HfZrS4 [P-3m1], neutral interstitial S (S_i), 36 atoms per supercell, pure elements as reference
functional: PET-OMat-S+D3(BJ) (machine-learned potential)
formation energy: 1.04 eV

InAlAsSb [R3m], neutral Al-on-In antisite, 28-atom cell, from the pure elements
functional: DFT-r2SCAN
remark: doubtful: it includes the strain energy of another functional's geometry
formation energy: -0.06 eV

Mg5ZnO6 [Amm2], neutral Mg monovacancy (VMg) (site 2 of 5), 48 atoms per supercell, pure elements as reference
functional: SevenNet-l3i5 (machine-learned potential)
formation energy: 7.44 eV

SnGe [P3m1], neutral Sn monovacancy (VSn) (next to 4 Ge), 32-atom supercell, Sn-rich conditions
functional: MS2
remark: doubtful: it includes the strain energy of another functional's geometry
formation energy: 1.80 eV

In2GaAl2As5 [Cm], neutral Al-on-As antisite (next to 4 In), 30-atom cell, from the pure elements
functional: MACE-MPA-0 (machine-learned potential)
formation energy: 1.60 eV

TaSi3C4 [P3m1], neutral Si vacancy (site 2 of 3), 32-atom cell, from the pure elements
functional: PET-OMat-S (machine-learned potential)
formation energy: 5.36 eV

GeCrTe3, neutral Te-on-Cr antisite defect (TeCr) in a sheet, 30 atoms per supercell, pure elements as reference
functional: DFT-PBE
remark: doubtful: it includes the strain energy of another functional's geometry
formation energy: 1.42 eV

HfB2 [P-3m1], neutral N at an interstitial site (N_i), 54-atom supercell, B-rich conditions
functional: DFT-PBEsol
formation energy: 3.76 eV